First-principles data

| formula | symmetry | system | theory | remark | result |
|---|---|---|---|---|---|
| HfZnCd | Pma2, no. 28 | 2 + 2 superlattice | DFT-PBEsol | - | V/N 18.0 Å³ per atom |
| Ir | - | - | revPBE | - | DOS within ~0.4 eV of E<sub>F</sub> 0.994 states/eV per atom |
| Cd<sub>2</sub>MnNiO<sub>4</sub> | P3m1, no. 156 | 1 + 1 superlattice | DFT-PBE | not the ground state | net spin moment 0.84 μ_B/atom |
| AgAlTe2 | P3m1 | - | DFT (LDA) | - | DOS within ~0.4 eV of E<sub>F</sub> 0.229 states/eV per atom |
| SiGe | I-4m2, no. 119 | 3 + 3 superlattice | GFN1-xTB (tight binding) | - | V/N 23.1 Å³ per atom |
| Cd2ZnSe2Te | Imm2 | - | Stillinger-Weber (force field) | - | G<sub>H</sub> 27.57 GPa; Young's modulus (Voigt–Reuss–Hill average) 70.81 GPa; highest zone-center phonon frequency of the computed cell 301.4 1/cm; Poisson's ratio (Hill) 0.284; longitudinal wave speed c<sub>L</sub> in a polycrystal 4.002 km/s; speed of sound (shear waves, polycrystal) 2.197 km/s |
| HfZrSn<sub>2</sub>S<sub>6</sub>Se<sub>2</sub> | P3m1, no. 156 | 1 + 1 superlattice | rev-vdW-DF2 | - | hole effective mass (harmonic mean over directions) 0.303 m0 |
| InBN<sub>2</sub> | P3m1, no. 156 | - | PET-OMAD-S (machine-learned potential) | - | E<sub>f</sub> 0.05 eV atom⁻¹ |